Simulation summary

Calculations on gold incorporated on the platinum sublattice (site 4 of 4) in VPt9Pd2 [P4/mmm, no. 123] (sublattice concentration 1/36) with r²SCAN yield a lattice constant a of 3.912 Å, a lattice constant c of 11.80 Å, a mean distance from the doped site to its 12 nearest neighbours of 2.790 Å and a change in volume per atom of 0.579 %.
With HISS, we obtain for the (11-20) surface of Ru3Ni [P-6m2, no. 187] (8.0 Å slab) a density of states within about 0.2 eV of the Fermi level of 0.633 states/eV per atom.
With HSE06+D3, we obtain for a nanosheet of H4NBr phase III (1 monolayer) an ionization potential of 7.92 eV.
Calculations on the (10-11) surface of Mg6PtAg2 [P-3m1, no. 164] (3.7 Å slab) with HSE06 (remark: doubtful) yield a density of states within about 0.2 eV of the Fermi level of 0.417 states/eV per atom.
With PBEsol+DMFT, we obtain for Ta4Co3Ir3Al6 [Fmm2, no. 42] a largest lasting moment of a d shell in the paramagnet of 0.471 μB, a largest instantaneous moment of a d shell of 1.516 μB and a mass enhancement of the quasiparticles of 1.268.
Calculations on a sheet of YBr3 [R-3] (4 layers) with PET-MAD-S 1.6+D3(BJ) (machine-learned potential) yield a cleavage energy of 0.19 J/m2.
Calculations on the (100) surface of Ta3Mo [I4/mmm] (6.9 Å film) with r²SCAN (remark: doubtful) yield a density of states within about 0.2 eV of the Fermi level of 1.165 states/eV per atom.
With HSE06, we obtain for a neutral Y vacancy (next to 3 Ga and 5 Zn) in Y4Zn3Ga [R-3m] (32-atom cell) a density of states within about 0.4 eV of the Fermi level of 0.621 states/eV per atom.
Calculations on carbon incorporated on the selenium sublattice in Y5NiSe4 [I4/m, no. 87] (sublattice concentration 1/12) with HSE06 yield a substitution energy of 3.27 eV.
Calculations on ZrRhAs [Pnma, no. 62] with WC yield a calculated band gap of 0.00 eV.
With HSE06, we obtain for MoRhP [Pnma, no. 62] (remark: doubtful: it includes the strain energy of another functional's geometry) a formation energy of -0.77 eV/atom.
With GGA-PBEsol, we obtain for Fe8N [I4/mmm, no. 139] a volume of 10.6 Å³/atom.
Calculations on Ta2MoO6 [P4_2/mnm, no. 136] with PET-MAD-S 1.6 (machine-learned potential) yield an elastic constant C44 of 105.1 GPa and a Poisson's ratio (Hill average) of 0.293.
Calculations on tin incorporated on the aluminum sublattice (next to 7 Ag and 5 Al) in Ag5Al7 [P2/m, no. 10] (sublattice concentration 1/14) with r2SCAN+rVV10 yield a density of states within about 0.4 eV of the Fermi level of 0.305 states/eV per atom.
With GGA-PBEsol, we obtain for the (010) surface of Sr3Pd2As3 [Cmcm, no. 63] (11.2 Å slab) a surface energy of 0.64 J/m2.
With HSE06, we obtain for carbon incorporated on the sulfur sublattice in titanium monosulfide (TiS) [P-6m2, no. 187] (sublattice concentration 1/27) a density of states within about 0.4 eV of the Fermi level of 0.202 states/eV per atom.
Calculations on Li8O2Br3Cl [Amm2] with r²SCAN yield a formation energy of -1.95 eV/atom.
Calculations on tantalum incorporated on the niobium sublattice in YNbN2 [P6_3/mmc, no. 194] (sublattice concentration 1/8) with optB88-vdW (remark: doubtful: it includes the strain energy of another functional's geometry) yield a substitution energy of 0.02 eV.
Calculations on a neutral native nickel interstitial in NiSn2 [Fm-3m, no. 225] (supercell size: 24 atoms) with HISS yield a density of states within about 0.4 eV of the Fermi level of 0.285 states/eV per atom.
Calculations on the (100) surface of YTi2Co2 [I4/mmm] (16.4 Å film) with BEEF-vdW yield a work function of 3.88 eV.
With r2SCAN+SOC, we obtain for Cd substituting for In in Hf3Fe2In3 [P31m] (1 in 9) (remark: doubtful: it includes the strain energy of another functional's geometry) a substitution energy of 0.45 eV.
Calculations on a neutral native carbon interstitial in SnSi4C2Ge3 [Cm, no. 8] (30-site supercell, all Δμ = 0 relative to the elemental phases) with LDA (remark: doubtful: it includes the strain energy of another functional's geometry) yield a formation energy of 1.00 eV.
Calculations on Nb2W3Si3C8 [P3m1, no. 156] with LDA yield a density of states within about 0.4 eV of the Fermi level of 0.459 states/eV per atom.
Calculations on a neutral Ag vacancy in TiAgAl2 [P4mm] (32-atom cell) with r²SCAN yield a density of states within about 0.4 eV of the Fermi level of 0.519 states/eV per atom.
With r2SCAN+D4, we obtain for In3Ga3AlP7 [R3m, no. 160] a calculated widest gap near the Fermi level of 1.413 eV and a calculated gap between filled and empty levels of 1.413 eV.
With GGA-PBEsol, we obtain for a neutral Ir-on-Sc antisite (next to 1 Cu, 4 Ir, 3 Mg and 6 Sc) in MgSc4Ir2Cu [R-3m] (32-atom cell) a density of states within about 0.4 eV of the Fermi level of 0.633 states/eV per atom.
With GGA-PBEsol, we obtain for RhPt8Al2 [C2/m, no. 12] (remark: without LO-TO splitting) a highest zone-center phonon of 312 cm-1.
With PBEsol+D3(BJ), we obtain for RbGaH2 [Pnma, no. 62] a calculated widest gap near the Fermi level of 1.345 eV and a calculated gap between filled and empty levels of 1.345 eV.
Calculations on ordered Cd0.5Zn0.5Te [I-42d, no. 122] with HSE06 yield a volume of 32.0 Å³/atom.
With HSE12, we obtain for the (0001) surface of Pt3Al2 [P63/mmc] (19.4 Å film) a work function of 4.82 eV.
With r2SCAN+SOC, we obtain for the (110) surface of LaYAuZn [P4mm, no. 99] (5.1 Å slab) (remark: doubtful) a density of states within about 0.2 eV of the Fermi level of 0.994 states/eV per atom.
Calculations on InGaB2As3Sb [P1, no. 1] with MACE-MPA-0 (machine-learned potential) yield a longitudinal speed of sound in a polycrystal of 4.132 km/s, a transverse speed of sound in a polycrystal of 2.075 km/s and an elastic Debye temperature of 252.8 K.